Computed values

Q: What does HSE06@PBE give for the (100) surface of Zn6SeTe5 (C2) (12.7 Å film)?
A: The calculated band gap is 2.45 eV.

Task: estimate the LDA result for the (110) surface of rutile GeO2 (P42/mnm) (12.5 Å film).
Answer: calculated band gap 1.36 eV
When bulk GeO2 (rutile, P42/mnm) is measured, the optical gap is 5.35 eV (direct-allowed transition).

Q: What does r2SCAN give for ordered In0.25Al0.5Ga0.25As0.75Sb0.25(010) surface (Cm) (t_film = 4.2 Å)?
A: The calculated band gap is 1.96 eV.

Task: estimate the HSE06@PBE result for chalcopyrite NaPN2 (I-42d).
Answer: calculated band gap 6.16 eV

Q: What does PBE+D3(BJ) give for the (0001) surface of beta-Ge3N4 (P63/m) (7.7 Å film)?
A: The calculated band gap is 0.88 eV.

Task: estimate the PBE result for ordered Al0.5In0.5GaZnO4 (Pm).
Answer: calculated band gap 1.68 eV

Task: estimate the HSE06 result for Ca2ScVO6 (I4/m).
Answer: calculated band gap 2.92 eV

Q: What does LDA give for the (001) surface of RhSn (P213) (5.1 Å film)?
A: The calculated band gap is 0.00 eV.

Q: What does HSE06@PBE give for the (001) surface of monoclinic ZrO2 (P21/c) (10.6 Å film)?
A: The calculated band gap is 5.83 eV.
Experimentally, bulk ZrO2 (monoclinic, P21/c) has a band gap of 5.83 eV (direct).

Q: What does PBEsol give for the (010) surface of SnGeO4 (P21/c) (4.9 Å film)?
A: The calculated band gap is 1.32 eV.

Q: What does r2SCAN give for Ca2Cu (Pnma)?
A: The calculated band gap is 0.00 eV.

Q: What does PBEsol give for FeRh2Ni(11-20) surface (P-6m2) (t_film = 3.9 Å) (remark: doubtful)?
A: The calculated band gap is 0.00 eV.

Q: What does PW91 give for the (110) surface of L10 FeNi (P4/mmm) (8.7 Å film)?
A: The calculated band gap is 0.00 eV.

Q: What does LDA give for Ba4S3O (Pm-3m)?
A: The calculated band gap is 1.43 eV.

Q: What does HSE06 give for ordered CdS0.5Se0.5 (R3m)?
A: The calculated band gap is 1.60 eV.

Q: What does PBE give for Ru3Co(100) surface (Imm2) (t_film = 8.0 Å)?
A: The calculated band gap is 0.00 eV.